Simulation summary

At the r2SCAN+rVV10 with HSE06 band edges level, the O self-interstitial in Au₂O(SeO₃)₂ in Pba2 (assuming phase equilibrium with the bulk decomposition products) (remark: further charges may be stable) shows a formation energy with Fermi level at valence band top (charge 0) of 1.15 eV, a formation energy with Fermi level at valence band top (charge -1) of 4.55 eV and a formation energy with Fermi level at valence band top (charge -2) of 7.25 eV.

At the r2SCAN with HSE06 band edges level, interstitial H in Ba₂B₄Se₁₃ in P2₁/c (under the most favorable growth conditions for the defect) (remark: further charges may be stable) shows a formation energy with Fermi level at valence band top (charge +1) of 0.59 eV and a formation energy with Fermi level at valence band top (charge -1) of 2.24 eV.

According to r2SCAN with HSE06 band edges, Mg vacancy in Bi2Mg4O9 in P-3c1 (site 4d at 1/3 2/3 0.31, in equilibrium with the phases into which the crystal would decompose) (remark: further charges may be stable) has a formation energy with Fermi level at valence band top (charge +3) of 0.67 eV, a formation energy with Fermi level at valence band top (charge +2) of 1.50 eV, a formation energy with Fermi level at valence band top (charge +1) of 2.34 eV, a formation energy with Fermi level at valence band top (charge 0) of 3.83 eV, a formation energy with Fermi level at valence band top (charge -1) of 5.23 eV and a formation energy with Fermi level at valence band top (charge -2) of 6.92 eV.

At the r2SCAN+rVV10 with HSE06 band edges level, a Se-on-Cd antisite in Cd₄TeSe₃ in Pmm2 (under growth conditions most conducive to the defect, on the 1a site at (0, 0, 0)) shows a formation energy with Fermi level at valence band top (charge +2) of 1.68 eV, a formation energy with Fermi level at valence band top (charge +1) of 1.71 eV, a formation energy with Fermi level at valence band top (charge 0) of 1.97 eV, a formation energy with Fermi level at valence band top (charge -1) of 3.41 eV and a formation energy with Fermi level at valence band top (charge -2) of 4.74 eV.